Formula  Symmetry  Case  Functional  Result
AgAl6  No. 139  neutral vacant Al site (Va_Al) (site 3 of 3), calculated in a cell of 35 atoms  DFT-r2SCAN  mean density of states in a window of roughly ±0.4 eV centred on E_F 0.323 states/eV per atom
Pd2S3  No. 59  neutral H in an interstitial position (H_i), Pd-rich limit, 30-atom supercell  r²SCAN+D3(BJ)  defect formation enthalpy ΔH_f 0.91 eV
Hg2Zn8S2Te5Se3  No. 5  -  DFT-r2SCAN  mass per unit volume 5.931 g cm⁻³; mean nearest-neighbour (NN) spacing 2.509 Å; a-axis length 5.920 Å; lattice parameter b 29.79 Å; lattice parameter c 5.915 Å; conventional-cell β 90.02 degrees
Hf2TeSe  No. 7  -  DFT-HSE06  calculated energy band gap 0.00 eV